Calculated properties

Task: estimate the r2SCAN+rVV10 result for a Si dangling bond (backed by two Si and one O) near the interface of HfO2/SiO2 on Si(001) (0.5 Å into the Si from interface 4, the lower (001) face of Si against SiO2, total charge 0, reaction: Si-H + NH3 → Si-NH2 + H2) (remark: one path at one site in one model; not checked against measurements).
Answer: initial-state energy E_IS referenced to the isolated neutral passivated dangling bond and NH3(g) -1.79 eV and transition-state energy relative to the isolated neutral passivated site and gas-phase NH3 0.93 eV

Task: estimate the RPBE result for the •Si≡N3 defect near the interface of Si3N4 on polar-face GaN (5.1 Å into the amorphous Si3N4 from interface 2, the N face, (000-1), of GaN against Si3N4, total charge 0, reaction: among the atoms of Si-H + NH3, a step that breaks Si-H, Si-H and N-H and forms Si-H, Si-H and H-N) (remark: one path at one site in one model; not checked against measurements).
Answer: initial-state energy E_IS referenced to the isolated neutral passivated dangling bond and NH3(g) 1.37 eV and energy of the final state with respect to the neutral passivated site alone and a free NH3 molecule 1.37 eV

Q: What does r²SCAN give for a Si dangling bond (backed by three O) near the interface of SiO2 on the polar faces of 4H-SiC (4.6 Å into the amorphous SiO2 from interface 1, the Si face, (0001), of 4H-SiC against SiO2, total charge 0, reaction: Si-H + NH3 → Si-NH2 + H2) (remark: one path at one site in one model; an end point may not be fully relaxed; the path dips below its start; not checked against measurements)?
A: The initial-state energy E_IS referenced to the isolated neutral passivated dangling bond and NH3(g) is 0.00 eV.